Simulation summary

- yttrium niobate [No. 13]: GGA-PBEsol mean distance from Nb to its 4 nearest neighbours 1.912 Å